compound	system	theory	remark	result
β-Si3N4(0001) with 6.0 NH2 and 6.0 NH per nm²	reaction N-SiH2(NEt2)* + NH2 → N-SiH(NH2)(NEt2)* + H (ligand's substitution by a radical; following N-H* + SiH2(NEt2)2 → N-SiH2(NEt2)* + HNEt2; the grafted Si is bonded to one NH of the surface), 1.50 nm² cell	r2SCAN+rVV10	not checked against measurements	reaction energy from separated reactants to separated products -0.69 eV; energy of the adsorbed products relative to the separated reactants, before desorption -0.87 eV; energy required to desorb the gaseous product 0.17 eV
H atom transfer from adsorbed CH₃CHO to the Al-terminated NiAl(100) surface, leaving CH₃CO*	-	r2SCAN+rVV10//rev-vdW-DF2	not checked against measurements	ΔE_rxn (species adsorbed separately) -0.27 eV
surface reaction SiHF₂_ads → SiF₂_ads + H_ads on single-crystal Pt(111)	-	r2SCAN+rVV10//rev-vdW-DF2	not checked against measurements	ΔE_rxn (species adsorbed separately) -1.25 eV
surface reaction CHC(O)CHCC_ads → CCCHC(C)O_ads + H_ads on single-crystal Rh(100)	-	optB88-vdW//rev-vdW-DF2	not checked against measurements	ΔE_rxn (species adsorbed separately) 0.07 eV